Computed values

wurtzite aluminum nitride (P6_3mc), point defect Mo(Al), charge 0, spin 1/2, about Cs symmetry, nucleus: N with 3 Al at 1.87 Å and 1 Mo at 2.22 Å, 2.22 Å from the atom with the most spin
functional: DD-PBE0 on HSE06 geometries
remark: the ground state is unsure
isotropic hyperfine parameter A_iso of ¹⁴N: -2.34 MHz
¹⁴N anisotropic hyperfine constant b (A∥ = a + 2b): 1.28 MHz
¹⁴N quadrupole coupling constant e²qQ/h: 0.89 MHz
integrated spin magnetization in the atom's Voronoi volume: 0.019 electrons